Calculated properties

- Ruddlesden-Popper form of Ca4Ti3O10, stress-free, space group P21/c, the ideal Ruddlesden-Popper cell's axes a ≤ b, single domain at 0 K and fixed strain: DFT (PBEsol) (remark: the same calculation in r2SCAN+rVV10 missed its lab check; the Ruddlesden-Popper cell can't hold tilts that may lower it) εa(0) 223, static dielectric constant along b 223, static relative permittivity along the c axis 34.7
- perovskite-structured CdTiO3, stress-free, space group Pna21, pseudocubic axes a ≤ b ≤ c, single domain at 0 K and fixed strain: r2SCAN+rVV10 with its own Born charges and ε∞ (remark: this method missed its lab check; the cell is polar, so this may be a frozen ferroelectric's response) εa(0) 183, static dielectric constant along b 183, static relative permittivity along the c axis 107
- perovskite-structured LaLuO3, Pnma (No. 62), zero-stress lattice, pseudocubic setting a ≤ b ≤ c, mechanically clamped single domain at 0 K: r2SCAN+rVV10 with its own Born charges and ε∞ εa(0) 32.5, static dielectric constant along b 26.5, static relative permittivity along the c axis 26.5
- anatase TiO2 co-doped with 1 Er and 1 Ta on Ti sites per 8 formula units, most stable configuration found, cell and ions fully relaxed, P1 symmetry, ideal anatase axes (a ≤ b), single-domain response at fixed strain, T = 0 K: r2SCAN+rVV10 with its own Born charges and ε∞ (remark: this method missed its lab check; the cell is polar, so this may be a frozen ferroelectric's response) εa(0) 52.3, static dielectric constant along b 67.6, static relative permittivity along the c axis 22.2
- perovskite-structured PbZrO3, unstressed R3c cell, pseudocubic setting a ≤ b ≤ c, monodomain, constant strain, 0 K: DFT (PBEsol) (remark: not checked against measurements; the cell is polar, so this may be a frozen ferroelectric's response) εa(0) 70.7, static dielectric constant along b 71.1, static relative permittivity along the c axis 71.1
- perovskite-structured BiScO3, unstressed R3c cell, pseudocubic setting a ≤ b ≤ c, monodomain, constant strain, 0 K: r2SCAN+rVV10 with PBEsol's Born charges and ε∞ (remark: not checked against measurements; the cell is polar, so this may be a frozen ferroelectric's response) εa(0) 42.4, static dielectric constant along b 42.4, static relative permittivity along the c axis 42.8
- perovskite-structured GdAlO3, Pnma (No. 62), zero-stress lattice, pseudocubic setting a ≤ b ≤ c, mechanically clamped single domain at 0 K: DFT-LDA εa(0) 16.0, static dielectric constant along b 17.0, static relative permittivity along the c axis 17.0
- Ruddlesden-Popper form of Sr2HfO4, stress-free, space group P42/ncm, the ideal Ruddlesden-Popper cell's axes a ≤ b, single domain at 0 K and fixed strain: DFT (PBEsol) εa(0) 23.6, static dielectric constant along b 23.6, static relative permittivity along the c axis 14.7
- perovskite-structured BaCeO3, Pnma (No. 62), zero-stress lattice, pseudocubic setting a ≤ b ≤ c, mechanically clamped single domain at 0 K: r2SCAN+rVV10 with PBEsol's Born charges and ε∞ εa(0) 27.5, static dielectric constant along b 27.0, static relative permittivity along the c axis 27.0
- (Al, F) co-doped rutile TiO2 with 1 Al replacing Ti and 1 F replacing O in 8 formula units, lowest-energy config. found, (110) film, -2% biaxial strain, SG Cm, ideal rutile axes a ≤ b, single-domain, 0 K, const. strain: r2SCAN+rVV10 with its own Born charges and ε∞ (remark: this method missed its lab check; the cell is polar, so this may be a frozen ferroelectric's response; undoped rutile TiO2 comes out much too soft) εa(0) 57.5, static dielectric constant along b 57.5, static relative permittivity along the c axis 47.5
- Ruddlesden-Popper phase Sr3Ti2O7 with 2 Zr substituted for Ti in a cell of 2 formula units, lowest arrangement found, stress-free, space group P21/m, the ideal Ruddlesden-Popper cell's axes a ≤ b, single domain at 0 K and fixed strain: r2SCAN+rVV10 with its own Born charges and ε∞ (remark: this method missed its lab check; functionals disagree on whether it's polar; its symmetry isn't settled) εa(0) 54.6, static dielectric constant along b 54.6, static relative permittivity along the c axis 21.8
- perovskite CdZrO3, stress-free, space group R3c, pseudocubic axes a ≤ b ≤ c, single domain at 0 K and fixed strain: DFT-LDA (remark: not checked against measurements) εa(0) 26.2, static dielectric constant along b 26.2, static relative permittivity along the c axis 26.6
- perovskite-structured SrTiO3, (111) film clamped to the lattice of SrVO3, space group P-1, pseudocubic axes a ≤ b ≤ c, single domain at 0 K and fixed strain: r2SCAN+rVV10 with its own Born charges and ε∞ (remark: this method missed its lab check; functionals disagree over twofold along one direction; omits the quantum motion that keeps real SrTiO3 non-polar) εa(0) 287, static dielectric constant along b 286, static relative permittivity along the c axis 260
- Ruddlesden-Popper Sr2TiO4, stress-free, space group I4/mmm, the ideal Ruddlesden-Popper cell's axes a ≤ b, single domain at 0 K and fixed strain: DFT-LDA (remark: the same calculation in r2SCAN+rVV10 missed its lab check) εa(0) 67.7, static dielectric constant along b 67.7, static relative permittivity along the c axis 18.5
- Ruddlesden-Popper phase Sr3Ti2O7 with 2 Ba substituted for Sr in a cell of 2 formula units, lowest arrangement found, stress-free, space group I4/mmm, the ideal Ruddlesden-Popper cell's axes a ≤ b, single domain at 0 K and fixed strain: r2SCAN+rVV10 with its own Born charges and ε∞ (remark: this method missed its lab check; functionals disagree over twofold along one direction) εa(0) 303, static dielectric constant along b 303, static relative permittivity along the c axis 30.1
- Ruddlesden-Popper form of Ba2TiO4, (001) film at 0% biaxial strain, space group Fmm2, the ideal Ruddlesden-Popper cell's axes a ≤ b, single domain at 0 K and fixed strain: r2SCAN+rVV10 with its own Born charges and ε∞ (remark: this method missed its lab check; functionals disagree on whether it's polar; the cell is polar, so this may be a frozen ferroelectric's response) εa(0) 102, static dielectric constant along b 102, static relative permittivity along the c axis 19.2